First-principles data

Formula; Space group; Theory; εs
CsKSn2O3; C2; DFT (PBEsol); 10.4